With HISS, we obtain for the sulfur–fluorine complex (S_N–F_N) in wurtzite GaN (space group #186) (net spin moment: 0 μB for charge +3, 1 μB for charge +2, metastable defect configuration for charge +3) (remark: one charge is never the lowest (negative U); the pair isn't bound at some charges; from an extrapolated curve; such values missed their lab check) a relaxation energy (charge +2, from the geometry of charge +3) of 1.49 eV.
With DD-r²SCAN, we obtain for a magnesium-on-scandium substitution (Mg_Sc) in cubic Sc2O3 (space group #206) (Sc site surrounded by 6 O atoms averaging 2.12 Å away, m_tot(q = 0) = 1 μB, m_tot(q = -1) = 0 μB, q = 0 not in its ground-state configuration) (remark: the same atoms are lower as another defect; from an extrapolated curve; such values missed their lab check) a relaxation energy (charge 0, from the geometry of charge -1) of 1.18 eV and a Huang Rhys factor (charge 0, from the geometry of charge -1) of 25.
Calculations on the germanium vacancy (V_Ge) in hexagonal GeO2 (M_tot = 1 μ_B at q = -3, M_tot = 0 μ_B at q = -4) with HISS (remark: one charge is never the lowest (negative U); an unsure charge correction; such values missed their lab check) yield a relaxation energy (charge -3, from the geometry of charge -4) of 2.76 eV and a relaxation energy (charge -4, from the geometry of charge -3) of 1.55 eV.
With HSE06 hybrid DFT, we obtain for Au on Al's site in α-Al2O3 (space group R-3c) (net spin 1 μB at charge -1 and 0 μB at charge -2) (remark: such values missed their lab check) a relaxation energy (charge -1, from the geometry of charge -2) of 1.50 eV, a Huang Rhys factor (charge -1, from the geometry of charge -2) of 65, an effective phonon energy (charge -1, along the -1/-2 configuration coordinate) of 18 meV, a relaxation energy (charge -2, from the geometry of charge -1) of 1.79 eV, a Huang Rhys factor (charge -2, from the geometry of charge -1) of 85 and an effective phonon energy (charge -2, along the -1/-2 configuration coordinate) of 17 meV.
Calculations on the magnesium–germanium complex (Mg_C–Ge_C) in cubic diamond (C) (M_tot = 1 μ_B at q = +1, M_tot = 0 μ_B at q = 0) with HISS (remark: it has rearranged away from the named sites; such values missed their lab check) yield a relaxation energy (charge +1, from the geometry of charge 0) of 0.22 eV, a Huang Rhys factor (charge +1, from the geometry of charge 0) of 4.5, an effective phonon energy (charge +1, along the +1/0 configuration coordinate) of 49 meV, a relaxation energy (charge 0, from the geometry of charge +1) of 0.34 eV, a Huang Rhys factor (charge 0, from the geometry of charge +1) of 5.9 and an effective phonon energy (charge 0, along the +1/0 configuration coordinate) of 58 meV.
With DD-r²SCAN, we obtain for a chromium-on-aluminum substitution (Cr_Al) in rhombohedral AlLaO3 (M_tot = 1 μ_B at q = +2, M_tot = 2 μ_B at q = +1) (remark: a lower electronic state was found; such values missed their lab check) a relaxation energy (charge +2, from the geometry of charge +1) of 0.86 eV, a Huang Rhys factor (charge +2, from the geometry of charge +1) of 16, an effective phonon energy (charge +2, along the +2/+1 configuration coordinate) of 46 meV, a relaxation energy (charge +1, from the geometry of charge +2) of 0.94 eV, a Huang Rhys factor (charge +1, from the geometry of charge +2) of 17 and an effective phonon energy (charge +1, along the +2/+1 configuration coordinate) of 47 meV.
Calculations on the hydrogen–oxygen complex (H_i–O_C) in 4H-SiC (space group #186) (at the k site of the C sublattice, magnetization 1 μB (charge state 0) and 0 μB (charge state -1), metastable geometry in charge state 0) with HISS (remark: such values missed their lab check) yield a relaxation energy (charge 0, from the geometry of charge -1) of 1.76 eV.
Calculations on Zn on Ga's site next to a vacancy of Ga in zinc-blende GaAs (space group F-43m) (net spin 1 μB at charge -1 and 0 μB at charge -2) with HSE06 hybrid DFT (remark: the same atoms are lower as another defect; the spin is unsure; the pair isn't bound at some charges; from an extrapolated curve; such values missed their lab check) yield a relaxation energy (charge -1, from the geometry of charge -2) of 0.16 eV and a Huang Rhys factor (charge -1, from the geometry of charge -2) of 14.